Calculations on Mg on B's site next to interstitial H in BN (space group F-43m) (charge -2) with DFT-r2SCAN (remark: such values missed their lab check) yield an initial-state N 1s ΔBE referenced to the defect-free host (1 atom, distance to defect center 1.8 Å, algebraic minimum over 2 nonequivalent sites at that distance) of -3.28 eV, an initial-state N 1s core-level binding energy shift relative to the pristine crystal, averaged over 2 atoms at 1.8 Å from the defect center (higher value of 2 inequivalent site types at that distance) of -2.92 eV, a mean N 1s BE shift vs. defect-free bulk in the initial-state approximation (2 atoms 2.4 Å from the defect centre, lower-valued of 2 groups at this distance) of -1.53 eV, an initial-state N 1s core-level shift (CLS, binding-energy scale) from pristine bulk for one atom in the shell 2.4 Å from the defect center, higher in value of the shell's 2 site classes of -1.23 eV, an initial-state ΔBE(N 1s) vs. defect-free crystal (single atom at r = 2.6 Å from defect center) of -2.72 eV and an initial-state ΔBE(N 1s) vs. defect-free crystal (single atom at r = 3.6 Å from defect center) of -2.82 eV. Calculations on the hafnium–hafnium complex (Hf_Si–Hf_Si) in beta-Si3N4 (charge state 0) with DFT-r2SCAN (remark: such values missed their lab check) yield an initial-state ΔBE(N 1s) vs. defect-free crystal (single atom at r = 1.1 Å from defect center) of -0.78 eV, an initial-state ΔBE(N 1s) vs. defect-free crystal (single atom at r = 2.2 Å from defect center) of -0.55 eV, an initial-state ΔBE(N 1s) vs. defect-free crystal (single atom at r = 2.5 Å from defect center) of -0.76 eV, an initial-state ΔBE(N 1s) vs. defect-free crystal (single atom at r = 2.7 Å from defect center) of -0.56 eV, an initial-state ΔBE(N 1s) vs. defect-free crystal (single atom at r = 2.9 Å from defect center) of 0.50 eV and an initial-state ΔBE(N 1s) vs. defect-free crystal (single atom at r = 3.1 Å from defect center) of -0.32 eV. With DFT-r2SCAN, we obtain for the yttrium–lithium complex (Y_Al–Li_Al) in wurtzite AlN (space group P63mc) (charge state -2) (remark: such values missed their lab check) an initial-state ΔBE(N 1s) vs. defect-free crystal (single atom at r = 1.4 Å from defect center) of -2.39 eV, an initial-state ΔBE(N 1s) vs. defect-free crystal (single atom at r = 2.0 Å from defect center) of -1.38 eV, a mean initial-state N 1s binding energy shift of 2 atoms at 2.8 Å from the defect centre, relative to the pristine crystal of -1.44 eV, a mean initial-state N 1s binding energy shift of 2 atoms at 3.0 Å from the defect centre, relative to the pristine crystal of -2.08 eV and an initial-state ΔBE(N 1s) vs. defect-free crystal (single atom at r = 3.6 Å from defect center) of -1.06 eV.